DFT results

rhombohedral Ru$_3$NiSi$_8$ [R$\bar{3}$m, no. 166], lattice parameters set to Co$_3$NiSi$_8$ values / PBEsol / calculated VBM–CBM gap 0.00 eV
orthorhombic LiLaCdSb$_2$ [Pmmm, no. 47] / PBEsol (remark: without LO-TO splitting) / maximum zone-center phonon frequency (no LO-TO splitting) 355 cm⁻¹
orthorhombic VCoSi [Pnma, no. 62], under +1.12% shear between [001] and [010] / r2SCAN+rVV10 / calculated VBM–CBM gap 0.00 eV
monoclinic Pt$_2$Pd$_2$GeSi$_3$ [Pm, no. 6] / vdW-DF-cx (remark: doubtful: it includes the strain energy of another functional's geometry) / ΔE$_f$ -0.60 eV atom⁻¹
CoC2N2S2, sheet, +6% uniaxial strain in its plane, at right angles to a shortest lattice vector, other dimensions held / MACE-MPA-0 (machine-learned potential) / strain energy E$_s$ 30.78 meV per atom / σ$_{2D}$ (uniaxial, tensile positive) 6.119 N/m
trigonal Al$_4$HfC$_4$ [P$\bar{3}$m1, no. 164] / PBE / crystallographic density D$_x$ 5.224 g cm⁻³ / ⟨d$_{NN}$⟩ 2.044 Å / unit cell dimension a 3.338 Å / unit-cell parameter c 22.03 Å / ⟨d$_{NN}$⟩ (Hf site, 6-fold coordination) 2.355 Å
PrAu2Cd [Fm-3m], +2.25% biaxial strain in the (001) plane / r2SCAN (remark: not the ground state) / magnetic moment per atom 0.61 μB per atom
Ga8P3As5 [P2], -2.25% uniaxial strain along [100] / HSE06@PBE / calculated minimum vertical band gap 1.725 eV
rhombohedral MgGeN$_2$ [R$\bar{3}$m, no. 166] / PBEsol / mean atomic volume 9.5 Å^3/atom
orthorhombic TiMo [Cmmm, no. 65] / optB88-vdW / mean atomic volume 15.9 Å^3/atom
tetragonal BiCuSeO [P4/nmm, no. 129], at p = 5 GPa / HSE06 / calculated VBM–CBM gap 1.24 eV; vs experiment: BiCuSeO (ZrSiCuAs type, P4/nmm) at ambient pressure: band gap = 0.8 eV (approximate)
trigonal Na$_2$AgI$_3$ [P$\bar{3}$m1, no. 164], biaxially strained by +1.6% in the (0001) plane / PBEsol / strain energy E$_s$ 1.581 meV per atom / mean in-plane stress (negative in compression) 0.549 GPa
hexagonal Y$_2$AlN$_3$ [P6$_3$mc, no. 186], lattice parameters set to In$_2$AlN$_3$ values / r2SCAN / calculated VBM–CBM gap 2.54 eV
orthorhombic SrIn$_2$S$_4$ [Cccm, no. 66], under +4.5% shear between [010] and [100] / PBE / m$_e$* 0.27 m₀
Mg2VO4 [Fd-3m], +1.2% shear strain between [001] and [110] / LDA / magnetic moment per atom 0.14 μB per atom
trigonal HfSi$_5$Ge$_6$ [P3m1, no. 156] / HSEsol / calculated VBM–CBM gap 0.51 eV